Simulation summary

When KTmSe₂ (potassium thulium selenide) (R3̄m) is calculated with SevenNet-l3i5 (machine-learned potential), the formation energy is -1.76 eV/atom.
We ran DFT (PBEsol) on Hf₅IrGa₂ intermetallic (I4/mmm) and found that its bulk modulus is 138 GPa.
We ran vdW-DF-cx on Sr₂W₂N₅ (strontium tungsten nitride) (C2/m) and found that its density of states within about 0.2 eV of the Fermi level is 0.170 states/eV per atom.
We ran DFT (PBEsol) on GdSc₂ZnN (gadolinium scandium zinc nitride) (P4/mmm) and found that its bulk modulus is 100 GPa.
We ran DFT (r2SCAN) on Ti₃Pd₅ intermetallic (P4/mmm) (under 20 GPa pressure) and found that its lattice constant a is 3.175 Å, its lattice constant c is 11.13 Å, its density is 10.01 g/cm³, its mean distance to the nearest neighbour is 2.589 Å, its shortest distance from Ti to its first shell of neighbours is 2.542 Å and its longest distance from Ti to its first shell of neighbours is 3.175 Å. In experiments on Ti3Pd5 (tetragonal tP8, P4/mmm) at ambient pressure, a = 3.263, c = 11.436 Å.
We ran DFT (PBEsol) on Mn4NiIr3 (I4/mmm) and found that its net magnetic moment is 1.97 μB/atom.
We ran hybrid DFT (HSE06) on Mn6AlGe (P-6m2) (remark: not the ground state) and found that its volume is 16.6 Å³/atom.
We ran DFT (r2SCAN) on Nb5Se4 (I4/m) and found that its volume is 19.0 Å³/atom.